DFT results

| crystal | symmetry | case | theory | thermopower at 600 K for a doping level of 1e+18 cm⁻³ [μV/K] | thermopower at 600 K for a doping level of 1e+19 cm⁻³ [μV/K] | thermopower at 600 K for a doping level of 1e+20 cm⁻³ [μV/K] |
|---|---|---|---|---|---|---|
| Zn2TeSe | P-4m2 | electrons | r²SCAN+SOC | -327 | -150 | -59 |